First-principles data

formula, space group, method, heat of formation [eV atom⁻¹]
AcGaOS₂, #57, DFT-r2SCAN, -2.20
BaMg₃GeN₄, #8, DFT-r2SCAN, -0.80
CaMg2In2, I4/mmm, DFT-r2SCAN, -0.33
CsRbSnCl₄, #107, r²SCAN+rVV10, -1.83
Ru₂Zn₃, #213, DFT-r2SCAN, -0.12
ScIrPt₂, #123, DFT-r2SCAN, -0.93
Sr₂Pd₃Sb₂, #14, r²SCAN+rVV10, -0.81
MgNiSi, Pnma, DFT-r2SCAN, -0.43
CeCoGa₅, #123, DFT-r2SCAN, -0.43
MgNi2Ga5, Immm, DFT-r2SCAN, -0.21
EuZr₄(PO₄)₆, #148, DFT-r2SCAN, -3.02
Pd₅SbTe, #123, DFT-r2SCAN, -0.33
Li₂PoS₃, #14, DFT-r2SCAN, -0.80
LiSrIrH₆, #216, DFT-r2SCAN, -0.63
RbSrBeBr₅, #15, r²SCAN+rVV10, -1.80
MnPd₄Sn, #12, DFT-r2SCAN, -0.47